The O atom (of those within 4 Å) whose 1s level changes most at interstitial H (charge -1) in amorphous InGaZnO4 was studied in HSE06 on r²SCAN geometries (remark: such values missed their lab check; a learned potential made the glass; some sites aren't minima in HSE06; some sites include a lasting rearrangement of the glass; most sites probably have a lower form), where its average magnitude of C_Q = e²qQ/h for ¹⁷O over the 8 sites with a bonding environment of 2 In and 1 Ga equals 4.81 MHz, its size of the quadrupole coupling C_Q of ¹⁷O (mean over the 5 sites where it's bonded to 2 In, 1 Ga and 1 Zn) equals 3.48 MHz, its size of the quadrupole coupling C_Q of ¹⁷O (mean over the 3 sites where it's bonded to 3 In) equals 5.45 MHz, its average magnitude of C_Q = e²qQ/h for ¹⁷O over the 3 sites with a bonding environment of 1 In and 2 Ga equals 5.16 MHz, its size of the quadrupole coupling C_Q of ¹⁷O (mean over the 4 sites where it's bonded to 1 In, 1 Ga and 1 Zn) equals 4.29 MHz and its size of the quadrupole coupling C_Q of ¹⁷O (mean over the 16 sites where it's bonded to 1 In, 1 Ga and 2 Zn) equals 2.60 MHz.